First-principles data

* N diffusion along the coincidence interface of Ru(0001) with N-terminated WC-type TaN(0001), matched at 16:13 surface cells, rotated by 13.9°, TaN strained by 2.2% and 2.2%: DFT-PBEsol (remark: the same calculation in r2SCAN missed its lab check; an idealized interface; some host atoms leave their sites in the lowest form) energy difference between interstitial N and the most stable state of N there 0.06 eV
* N diffusion along the coincidence interface between Rh (111) and Ti (0001), matched at 16:13 surface cells, rotated by 13.9°, Ti strained by 1.6% and 1.6%: DFT-PBEsol (remark: the same calculation in r2SCAN missed its lab check; an idealized interface; the defect probably lies lower away from the interface; a lower state lies just beyond the searched zone) energy difference between interstitial N and the most stable state of N there 0.00 eV